DFT results

Task: estimate the r2SCAN+rVV10 shifted to the HSE06 gap result for C₃H₆N₁₀O (P2₁/c).
Answer: theoretical absorption onset energy minus bandgap 0.08 eV, direct absorption onset at α = 10 μm⁻¹ 2.63 eV, 589 nm absorption coefficient due to k-conserving transitions 0.00 per μm and maximum theoretical PV efficiency for a 0.5-micrometer-thick absorber (direct absorption only) 14.8 %

Q: What does r2SCAN+rVV10 give for C₂₈H₃₀O₂S₂ (P1̄)?
A: The effective mass of holes at 23° to the bc-plane normal is 1.1 m₀ and the hole effective mass along a direction 6° from [110] is 2.8 m₀.

Task: estimate the DFT (r2SCAN) result for CaGeSe₂ (Pmc2₁).
Answer: V/N 23.9 Å3/atom

Measurements on Ag3SbS3 (R3c) find a density of 5.85 g/cm³ (pyrargyrite, 298 K).
Task: estimate the DFT (r2SCAN) result for pyrargyrite silver thioantimonite.
Answer: G-modulus 6.9 GPa, Young's modulus E 19.3 GPa, Poisson's ratio (μ) 0.39, crystal density 5.63 g/cm3, B 29.4 GPa and elastic anisotropy index Aᵁ 2.0

Task: estimate the DFT (r2SCAN) result for HfAg₂Zn₃ (P6/mmm).
Answer: G-modulus 58.6 GPa, Young's modulus E 151 GPa, Poisson's ratio (μ) 0.29, crystal density 9.87 g/cm3, B 121 GPa and elastic anisotropy index Aᵁ 0.14

Task: estimate the DFT (r2SCAN) result for MgGaIO₆ (P3̄1c).
Answer: energy separation between the two highest valence bands 0.00 eV

Q: What does hybrid DFT (HSE06) give for Cu₄O(SeO₃)₃ (P1̄)?
A: The largest absolute integrated magnetization in any Cu atomic sphere is 0.75 Bohr magnetons and the largest absolute integrated magnetization in any O atomic sphere is 0.17 Bohr magnetons.

Task: estimate the r2SCAN+rVV10 result for Tl₃Er₂TmTe₆ (C2/m).
Answer: E_f -1.22 eV/atom

Task: estimate the DFT (r2SCAN) result for TiPd6Hg (P4/mmm).
Answer: theoretical electronic band gap Eg with SOC included 0.00 eV

Q: What does DFT (r2SCAN) give for BaIn₂Si₂ (Cmcm)?
A: The elastic constant C44 is 19.8 GPa, the elastic constant C55 is 37.1 GPa and the elastic constant C66 is 23.0 GPa.

Task: estimate the DFT (r2SCAN) result for Mg₅ZrPd₆ (Immm).
Answer: 400–700 nm absorption cross section per volume of a sphere in water in the small-particle limit 23 μm²/μm³ and 700–1350 nm absorption cross section per volume of a sphere in water in the small-particle limit 4.2 μm²/μm³

Task: estimate the DFT (r2SCAN) result for Mg₂Pt₄B (Cmmm) (remark: elastically unstable).
Answer: crystal density 13.4 g/cm3

Q: What does DFT (r2SCAN) give for Tm3Mn3Ga2Si (P-62m)?
A: The Tm 5d PDOS at EF (states/eV/Tm atom) is 0.49, the Mn 3d PDOS at EF (states/eV/Mn atom) is 0.47, the Ga 4s PDOS at EF (states/eV/Ga atom) is 0.009, the Ga 4p PDOS at EF (states/eV/Ga atom) is 0.25 and the Si 3p PDOS at EF (states/eV/Si atom) is 0.16.

Q: What does DFT (r2SCAN) give for YRh₃C (Pm3̄m)?
A: The ε″ (interband, 0.5 eV) is 19, the ε″ (interband, 0.75 eV) is 22, the ε″ (interband, 1 eV) is 27, the ε″ (interband, 1.25 eV) is 30, the ε″ (interband, 1.5 eV) is 24 and the ε″ (interband, 2 eV) is 24.

Q: What does DFT (r2SCAN) give for Sr₂CuAu₂ (C2/m)?
A: The Sr 4d PDOS at EF (states/eV/Sr atom) is 0.54, the Cu 3d PDOS at EF (states/eV/Cu atom) is 0.070 and the Au 5d PDOS at EF (states/eV/Au atom) is 0.048.

Q: What does DFT (r2SCAN) give for LiSnF₅ (C2/c)?
A: The energy separation between the two highest valence bands is 0.00 eV.

Q: What does DFT (r2SCAN) give for CaScSi₃O₈(OH) (P1̄)?
A: The energy above the convex hull is 0.0 meV atom⁻¹, the atomization energy per atom is 6.27 eV/atom and the crystal density is 3.02 g/cm3.

Task: estimate the DFT (r2SCAN) result for Ca3Zn2Sn7 (P2/m).
Answer: Fermi-level density of states 0.35 per eV per atom

Task: estimate the DFT (r2SCAN) result for Sr₂PtCuAl₄ (Amm2) (remark: metallic, and in good metals electrons carry most of the heat).
Answer: B/G 1.50, speed of longitudinal sound waves 4.67 km s⁻¹, shear sound velocity 2.77 km s⁻¹, average sound speed v_avg 3.07 km s⁻¹, T_Debye 326 K and minimal lattice thermal conductivity (k_min) 0.72 W m⁻¹ K⁻¹

Task: estimate the DFT (r2SCAN) result for NaAgRuF₆ (P3̄1c).
Answer: electron density-of-states effective mass 5.8 m₀, effective density of states in the conduction band at room temperature 3.5e+20 per cm³, energy offset of the next same-spin conduction band 0.00 eV, separation between Ec↑ and Ec↓ 1.61 eV, effective mass of a hole (m*h) 3.9 m₀ and density-of-states mass md* for holes 2.5 m₀

Q: What does DFT (r2SCAN) give for Cr3Si-type Mo₃Sn?
A: The unscreened free-carrier plasma energy ħω_p is 5.39 eV, the energy of the lowest-lying plasmon is 21.28 eV, the percentage of solar radiation absorbed by an opaque slab is 39 %, the luminous transmittance T_lum for a 10 nm thin film is 11 % and the avg. Im ε_inter for λ from 800 to 2500 nm is 34.

Q: What does DFT (r2SCAN) give for Ag2Co2US6 (C2/m)?
A: The (ρλ)_max (worst transport axis) is 199 ×10⁻¹⁶ Ω m² and the spin polarization of the current is 100 %.

Q: What does DFT (r2SCAN) give for LaPd9Zn3 (C2/m)?
A: The La 5d PDOS at EF (states/eV/La atom) is 0.40, the La 4f PDOS at EF (states/eV/La atom) is 0.038, the Pd 4d PDOS at EF (states/eV/Pd atom) is 0.25 and the Zn 3d PDOS at EF (states/eV/Zn atom) is 0.009.

Task: estimate the DFT (r2SCAN) result for BaIr₂Zn (R3̄m).
Answer: ε″ (interband, 3 eV) 10 and ε″ (interband, 5 eV) 5.4